According to GGA-PBEsol, an unsupported Ø 0.46 nm nanowire with [110] axial orientation, made of nickel (Ni) (Fm-3m, no. 225) (4 atoms in one repeat length) has a bond deficit of the ideal cut normalised to the bulk bond count (r_cut = 2.94 Å) of 46 % and a ratio of undercoordinated to total atoms Nuc/N_tot for the ideal bulk truncation of 100 %.
At the r²SCAN level, an unsupported Ø 1.19 nm nanowire with [0001] axial orientation, made of Al3Ni2 (P-3m1, no. 164) (40 atoms/cell, cell formula Al24Ni16) shows a bond deficit of the ideal cut normalised to the bulk bond count (r_cut = 2.91 Å) of 20 % and a ratio of undercoordinated to total atoms Nuc/N_tot for the ideal bulk truncation of 60 %.
According to r²SCAN, an unsupported Ø 2.44 nm nanowire with [100] axial orientation, made of AlIr (Pm-3m, no. 221) (104 atoms/cell, cell formula Al52Ir52) has a bond deficit of the ideal cut normalised to the bulk bond count (r_cut = 3.11 Å) of 11 % and a ratio of undercoordinated to total atoms Nuc/N_tot for the ideal bulk truncation of 38 %.
According to r²SCAN, a free-standing 0.83 nm diameter [100] nanowire of OsAl (Pm-3m) (12 atoms per repeat, as Al6Os6) has a bond deficit of the ideal cut normalised to the bulk bond count (r_cut = 3.12 Å) of 31 % and a ratio of undercoordinated to total atoms Nuc/N_tot for the ideal bulk truncation of 83 %.
At the GGA-PBEsol level, an unsupported Ø 1.19 nm nanowire with [10-10] axial orientation, made of cobalt (Co) (P6_3/mmc, no. 194) (46 atoms in one repeat length) shows a bond deficit of the ideal cut normalised to the bulk bond count (r_cut = 2.92 Å) of 20 % and a ratio of undercoordinated to total atoms Nuc/N_tot for the ideal bulk truncation of 61 %.
According to r²SCAN, a free-standing 0.56 nm diameter [10-10] nanowire of Re (P63/mmc) (8 atoms per repeat) has a bond deficit of the ideal cut normalised to the bulk bond count (r_cut = 3.29 Å) of 46 % and a ratio of undercoordinated to total atoms Nuc/N_tot for the ideal bulk truncation of 100 %.